First-principles data

Y3Cu2PdIn3 (P-62m) | r²SCAN (remark: doubtful) | YCuIn–YPdIn mixing energy (P-62m endmembers as reference) 15.36 meV per atom